Simulation summary

Cl substituting for Al at the coincidence interface of Al3Sc(111) with N-terminated wurtzite AlN(000-1), one solute atom per 1.16 nm², matched at 4:13 surface cells, rotated by 13.9°, AlN strained by 3.2% and 3.2% by RPBE (remark: the same calculation in r2SCAN missed its lab check; an idealized interface, with no sites tried inside the AlN; the conductor would break within itself first; the fracture surfaces are metastable; includes a transfer of charge that parted faces wouldn't have) => Rice-Wang change in cleavage work per impurity atom (negative when embrittling), impurity left on the AlN side of the cleaved interface -0.45 eV
P diffusion along the coincidence interface of Ru(0001) with Si-terminated 3C-SiC(111), matched at 4:3 surface cells, rotated by 30°, SiC strained by 1.4% and 1.4% by PBEsol (remark: the same calculation in r2SCAN missed its lab check; an idealized interface) => relative energy of substitutional P, referenced to the most stable P state there 0.00 eV, relative stability of the P_Ru–V_Ru pair (energy above the most stable P state there) 1.61 eV, interstitial or interstitialcy P defect energy, with the most stable P state there as zero 1.65 eV
aminated monoclinic HfO2(001), with 3.8 bridging NH2 and 3.8 bridging OH per nm², O atom (bonded to N of the surface) of reacted O3 (split into HO2 (with H from the slab, on Hf) and H2NO (with NH2 from the slab, with no bond to the surface)), coverage 0.95 per nm² by HSE06 ΔSCF on r2SCAN+rVV10 geometries (remark: its lab check passed, but had no case like this; the surface is metastable, as it has a lower form; other products may be lower; less sure, as electrons probably drifted into a level that the hole pulls down) => BE(O 1s) relative to E_vac of the surface prior to adsorption (single-line experimental calibration) 537.39 eV, ΔBE(O 1s) vs. the substrate peak 2.70 eV
an extra Ti atom in amorphous SiOₓ with x = 1.5, charge +1, mean over cells' lowest sites by r2SCAN (remark: this method missed its lab check; the glass is a bond-switching model; charge or spin leaves the guest in some cells) => d_min(Ti–X), X = any neighbouring atom 1.95 Å
slab of Ge(110) whose top-layer atoms are each capped with one H, etch step (*Ge)(*GeH)2Ge• + BCl3(g) → (*Ge)(*GeH)2GeCl + BCl2(g) (the dangling bond taking Cl from BCl3), 1.36 nm² cell by rev-vdW-DF2//r2SCAN+rVV10 (remark: not checked against measurements; the product is barely a minimum) => reaction energy ΔEr (free reactants to adsorbed products, desorption excluded) 1.07 eV, desorption energy of the gas-phase product 0.28 eV
monoclinic HfO2(001) on amorphous SiO2, Hf atom (bonded to 6 O at 2.02 to 2.39 Å and 1 N at 2.10 Å; bonded to the added N; 1.3 Å into the monoclinic HfO2 from the interface) at an O vacancy with added N (charge -1; 0.3 Å into the monoclinic HfO2 from the interface) in a stack by HSE06 (remark: one small model of the interface) => hafnium partial atomic charge (IAO scheme, ground state) 1.52 e
dissociation of adsorbed CH3CH2OH into adsorbed CH3CHOH and H on C6H6-precovered Mo(110) (1.7 C6H6 per nm²), 1.75 nm² cell by RPBE//rev-vdW-DF2 => activation energy of the reverse reaction from the separately adsorbed products 0.89 eV
cubic Y2O3 (Ia-3), (Al_Y–Va_O) defect complex, charge -1, spin 1/2, on the Y site with 6 O at a mean 2.28 Å, about C1 symmetry, nucleus: O with 4 Y at 2.25 to 2.31 Å, 4.16 Å from the atom with the most spin by PBEsol on HSE06 geometries => ¹⁷O isotropic hyperfine coupling constant -5.61 MHz, uniaxial hyperfine constant b of the oxygen-17 nucleus (A∥ = a + 2b) -1.40 MHz, ¹⁷O quadrupolar coupling constant CQ -0.76 MHz, local spin population from Voronoi analysis 0.024 electrons
non-crystalline In–Ga–Zn oxide with [In]:[Ga]:[Zn] = 2:1:2, O atom (bonded to 2 In and 2 Zn; 2.63 Å from the defect) at an O vacancy with one H 2.3 Å away (charge -1; as H on metal; the missing O was bonded to 2 In and 1 Zn; the metals nearest to the vacant site are In at 1.6 Å, In at 1.8 Å, Zn at 2.3 Å, Zn at 2.8 Å and Zn at 3.3 Å) by r2SCAN (remark: not checked against measurements; a learned potential made the glass; metals trap two of the electrons, and in HSE06 such forms are almost never as stable as charge +1; without the cell's charged background, about 0.2 eV higher per unit of positive charge; with the core hole its sign may differ) => initial-state O 1s core-level binding energy shift relative to the O average in the defect-free film 0.01 eV, initial-state ΔBE(O 1s) vs. the same atom without the defect 0.17 eV
TaN (P-62m), Fe_i by r2SCAN => QTAIM atomic charge q(Fe) -0.36 e, atomic magnetic moment of iron 0 Bohr magnetons, relaxation volume 12.8 Å^3, minimum Fe-N distance 1.93 Å, minimum Fe-Ta distance 2.11 Å
(111) surface of aluminum, initially bare, with 3.6 fluorine atoms added per square nanometer, recoil ejection of AlF from the surface, kick along the outward normal to the group AlF as a whole with ligands that it shared with its neighbours, which has 8 Al-Al and 1 F-Al bonds to the surface and whose Al lies 3.72 Å below the highest atom, 0.83 nm² cell at 0 K, one trajectory after a recoil of 4.942 eV by r2SCAN molecular dynamics => magnetisation integrated within the AlF group's atomic spheres at t = 13.07 fs 0.00 Bohr magnetons, magnetisation integrated within the AlF group's atomic spheres at t = 23.79 fs 0.00 Bohr magnetons, magnetisation integrated within the AlF group's atomic spheres at t = 39.96 fs 0.00 Bohr magnetons, magnetisation integrated within the AlF group's atomic spheres at t = 57.89 fs 0.00 Bohr magnetons, magnetisation integrated within the AlF group's atomic spheres at t = 84.41 fs 0.00 Bohr magnetons, magnetisation integrated within the AlF group's atomic spheres at t = 113.47 fs 0.00 Bohr magnetons
WSe2, selenium recoil atom, 2H polytype, bonded to 3 W, 150-atom cell at 0 K, at r2SCAN+rVV10's lattice, kicked about 3° off [000-1], 128° from pointing at a bonded neighbour, on a line that passes 0.2 Å from the W atom 4.9 Å ahead, one trajectory after a recoil of 46.9 eV by r2SCAN molecular dynamics => E_pot(t = 6.35 fs) − E_pot(perfect crystal) 2.02 eV, E_pot(t = 8.5 fs) − E_pot(perfect crystal) 3.05 eV, E_pot(t = 12.89 fs) − E_pot(perfect crystal) 5.26 eV, E_pot(t = 18.56 fs) − E_pot(perfect crystal) 8.64 eV, E_pot(t = 27.06 fs) − E_pot(perfect crystal) 15.80 eV, E_pot(t = 40.88 fs) − E_pot(perfect crystal) 30.14 eV
beta-Si3N4 (P63/m), (Al_Si–Hf_Si) defect complex, charge 0, spin 1/2, about Cs symmetry, nucleus: Al with 4 N at 1.79 to 1.86 Å, part of the defect, 1.86 Å from the atom with the most spin by PBEsol on HSE06 geometries (remark: the isotropic part lacks core polarization) => ²⁷Al isotropic hyperfine coupling constant -14.0 MHz, axial part b of the aluminum-27 hyperfine interaction (A∥ = A_iso + 2b) 0.46 MHz
non-crystalline In–Ga–Zn oxide with [In]:[Ga]:[Zn] = 3:2:1, In atom (bonded to 6 O; 3.40 Å from the defect) (the lower in coupling of 2 such) at an O vacancy holding one H (charge +1; as H on metal; the missing O was bonded to 2 In and 1 Ga; nearest metals In at 1.9 Å, In at 2.1 Å, Ga at 2.7 Å, Ga at 3.1 Å and Ga at 3.4 Å) by r2SCAN (remark: such values missed their lab check, which had only other elements; a learned potential made the glass) => ¹¹⁵In C_Q -281 MHz, EFG tensor asymmetry 0.74
reaction AlH3(N(CH3)3)* → AlH3* + N(CH3)3* on Al-terminated Al3Ta(110) precovered with 7.2 Br per nm², 1.4 nm² cell by rev-vdW-DF2 (remark: the layer has a lower arrangement that the search missed; the surface itself rearranges; may include a further rebuilding of the surface; the saddle is mainly another motion than the bond's breaking) => length of the breaking Al-N bond in the transition state 3.57 Å, ν‡ (magnitude of the imaginary frequency, fixed slab) 48 cm^-1, net QTAIM charge on the adsorbate in the transition state -0.52 e, E_ZPE(TS) − E_ZPE(IS) -0.05 eV
5-layer stack of H-MoTe2 in AbA CaC AbA BcB CaC stacking, sites lettered from the bottom, anions in capitals by rev-vdW-DF2 (remark: not checked against measurements) => lattice constant set equal to that of the freestanding monolayer 3.523 Å, Δφ (electrostatic potential in vacuum, above minus below) -117.5 mV, 2D polarization Pz (+z upward, normal to the layers) -1.04 pC/m
the reaction CH3CH2I* → C2H5* + I* on Ru(0001) precovered with 11.8 F per nm², 1.02 nm² cell by optB88-vdW//rev-vdW-DF2 (remark: the same calculation in rev-vdW-DF2 missed its lab check on clean surfaces' barriers; the layer rearranges into a higher form than its reference, and a lower one may exist; the barrier may be far too high, as the path may not begin at the reactant's lowest pose; only an estimate, as no saddle converged) => activation energy of the reverse reaction from the separately adsorbed products 1.49 eV
amorphous Ga-Zn mixed oxide with a molar Ga-to-Zn ratio of 5:1, O atom (neighbours Ga at 1.83 Å (which has 4 O), Ga at 1.87 Å (5 O), Ga at 1.93 Å (5 O); 2.48 Å from the defect) at an O vacancy holding two H (charge 0; as two H on metals; the missing O was bonded to 3 Ga; nearest metals Ga at 1.9 Å, Ga at 2.1 Å, Ga at 2.6 Å, Ga at 3.0 Å and Ga at 3.4 Å) by LAK on r2SCAN geometries (remark: such values missed their lab check; a learned potential made the glass) => ¹⁷O quadrupolar coupling constant C_Q 5.42 MHz, EFG tensor asymmetry 0.34
wurtzite ZnO with B replacing Zn at the 180° domain wall on (21-30), an IDB* with a kink every 2½ cells, whose step moves those kinks, charge +1, one defect per 89 Å² of wall by PBEsol on r2SCAN+rVV10 geometries (remark: not checked against measurements; uncorrected for its images' field, which can attract the wall) => defect–domain-wall binding energy (positive = attractive) 0.195 eV, defect energy offset between the two domains, magnitude 0.001 eV
the reaction AlH(hfac)* → Al(hfac)* + H* on Al/Cu-terminated θ-CuAl2(101), hfac: hexafluoroacetylacetonate by harmonic transition-state theory on rev-vdW-DF2 (remark: this method missed its lab check on barriers) => log10 k_fwd (s⁻¹) at 200 °C 5.8, log10 k_fwd (s⁻¹) at 300 °C 7.1, log10 k_fwd (s⁻¹) at 400 °C 8.0, common logarithm of the rate constant of the back reaction in s⁻¹ per site, at 300 °C and unit coverages 8.1
non-crystalline In–Ga–Zn oxide with [In]:[Ga]:[Zn] = 1:3:2, defect-free by r2SCAN (remark: such values missed their lab check; a learned potential made the glass) => maximum mean magnitude of the ⁶⁷Zn nuclear quadrupole coupling constant C_Q over 8 quenched samples 23.6 MHz, 1σ scatter of the mean quadrupole coupling constant magnitude C_Q of ⁶⁷Zn over 8 quenched samples 1.1 MHz, average magnitude of the ⁷¹Ga quadrupole coupling constant C_Q, mean of 8 quenched samples 16.1 MHz, mean size of the quadrupole coupling C_Q of ⁷¹Ga, lowest of 8 quenched samples 14.4 MHz, mean size of the quadrupole coupling C_Q of ⁷¹Ga, highest of 8 quenched samples 17.9 MHz, 1σ scatter of the mean quadrupole coupling constant magnitude C_Q of ⁷¹Ga over 8 quenched samples 1.1 MHz
amorphous In2O3, In atom (bonded to 5 O; 3.96 Å from the defect) at an O vacancy (charge +2; the missing O was bonded to 4 In; nearest metals In at 2.1 Å, In at 2.1 Å, In at 2.6 Å, In at 3.0 Å and In at 3.5 Å) by HSE06 on r2SCAN geometries (remark: such values missed their lab check, which had only other elements; a learned potential made the glass) => ¹¹⁵In C_Q -139 MHz
the aqueous oxidation of the Al-As bond of AlCl2(H2O)-AsH2 (a cluster model of AlAs) by H2O2, 3 further explicit waters, etchant at 1 mol/L, multistep oxidation by LC-ωPBE-D3(BJ)/SMD//B3LYP-D4 (remark: this method missed its lab check; the change with temperature is unreliable; B3LYP-D4 and ωB97M-V disagree, so the saddle may be misplaced; the metal has fewer neighbors than in many solids, so may react far more easily than its film; the metal may hold too few waters; ωB97M-V's barriers on metals are below measured ones) => lg(k/s⁻¹) per bond from Eyring theory at 80 °C and c(etchant) = 1 mol/L -3.4
otherwise bare GaP(110) surface, reaction H2(g) + CH3* → H* + CH4(g) (exchange with a surface group; the molecule's H atom bonds to the surface group's C atom, and the rest of the molecule stays on the surface) at a surface Ga atom, a neighbouring P bears H, 1.25 nm² cell by RPBE//r2SCAN+rVV10 (remark: not checked against measurements; a state may be no true minimum) => adsorption energy prior to reaction (negative values indicate binding) 0.06 eV